Simulation summary

Q: What does r2SCAN meta-GGA give for a Ga atom (neighbours O at 1.84, 1.89, 1.91, 1.94 and 2.12 Å; nearest metal Ga at 2.84 Å; 1.95 Å from the defect) at an O vacancy (charge +2; the missing O was bonded to 3 Ga; nearest metals Ga at 1.9 Å, Ga at 1.9 Å, Ga at 2.0 Å, Ga at 3.1 Å and Ga at 3.2 Å) in amorphous Ga2O3 (remark: such values missed their lab check; a learned potential made the glass)?
A: The ⁷¹Ga quadrupole coupling C_Q (eQV_zz/h) is -16.4 MHz and the ηQ is 0.80.

Q: What does rev-vdW-DF2//r2SCAN+rVV10 give for the reaction O-H* + O-Y(OH)2* → (O)2Y(OH)* + H2O (condensation; following O-H* + YCp3 → O-Y(C5H5)2* + CpH and then O-Y(C5H5)2* + H2O → O-Y(C5H5)(OH)* + CpH and then O-Y(C5H5)(OH)* + H2O → O-Y(OH)2* + CpH; the grafted Y is bonded to one O and two OH of the surface) on hydroxylated α-Al2O3(0001) with 15.3 bridging OH per nm² (simulation cell of area 1.37 nm²) (remark: not checked against measurements)?
A: The barrier height ΔE‡ is 0.62 eV, the back-reaction barrier from the surface-bound products is 0.01 eV and the overall energy barrier including desorption (largest rise from any state to a subsequent one) is 1.49 eV.